DFT results

With PBEsol ΔSCF on HSE06 geometries, we obtain for an In atom (bonded to 5 O at 2.11 to 2.34 Å; 2.8 Å from the defect's centre; 3.4 Å into the amorphous In2O3 from the interface) at an O vacancy with 2 N in place of 2 O beside it (charge +5; spin moment 1 μB; 0.7 Å into the amorphous In2O3 from the interface) in a stack of amorphous In2O3 with an amorphous HfO2 overlayer (remark: atoms' shifts narrowly missed their lab check; one small model of the interface; includes a wider rearrangement of the stack; an unsure alignment; atoms move off their sites; the defect has rebonded away from its first site) an In 3d core-level shift in the initial-state approximation, with respect to the same atom in the absence of the defect of 0.94 eV and a ΔE_B^final(In 3d), screening term only, vs. the same atom without the defect of -0.23 eV.